SiAs, neutral V_Si center (site 2 of 3) in a sheet, simulation box of 36 atoms
functional: HISS+SOC
calculated largest gap near EF: 1.090 eV
calculated E_gap (HOMO-LUMO): 0.895 eV

pucherite (BiVO4), (010) surface, 5.9 Å thick
functional: r²SCAN
E_vac − E_VBM: 7.73 eV

Ti5V8 (space group R-3m), neutral v_Ti center (12-fold site), simulation box of 52 atoms
functional: GGA-PBEsol
electronic DOS in a window of about ±0.4 eV centered on the Fermi energy: 1.623 states/eV per atom

Ti4MoSi3 (space group Cmmm), neutral V_Ti center, pure-element reservoirs, 32-atom supercell
functional: r2SCAN+D3(BJ)
defect formation enthalpy ΔHf: 1.83 eV

CdHg2Te3 (space group Pmm2)
functional: GGA-PBEsol
G_VRH: 13.89 GPa
modulus of elasticity (Hill average): 37.52 GPa
Poisson's ratio (Voigt–Reuss–Hill average): 0.350

Mn2CoS3O3 (space group Cm)
functional: r2SCAN+rVV10
formation energy per atom: -1.07 eV/atom

ScHfPd6 (space group P6_3/mmc)
functional: GGA-PBEsol
electronic DOS in a window of about ±0.4 eV centered on the Fermi energy: 0.530 states/eV per atom

YAgHfS4 (space group Imma), neutral V_Y center, simulation box of 28 atoms
functional: DSH
remark: doubtful: the moment doesn't fit the electron count, so bands are partly filled on this k-mesh
calculated largest gap near EF: 1.258 eV
calculated E_gap (HOMO-LUMO): 0.000 eV
total magnetic moment per cell: 1.998 μB
max. atomic spin moment ms: 0.218 μB

Li3SbO4(010) slab (space group P2/c), 12.2 Å thick
functional: r²SCAN
E_vac − E_VBM: 6.44 eV

Li4Ca3Si2N6 (space group C2/m), neutral Si_Li center, pure-element reservoirs, 30-atom supercell
functional: r²SCAN
defect formation enthalpy ΔHf: 4.16 eV

Mg2Cd3Te5(100) slab (space group I-4m2), 6.9 Å thick
functional: GGA-PBEsol
conduction band minimum below the vacuum level: 3.66 eV

RbNiBr3 (space group P63/mmc), (10-10) surface, 18.8 Å film
functional: r²SCAN
remark: not the ground state
max. atomic spin moment ms: 1.549 μB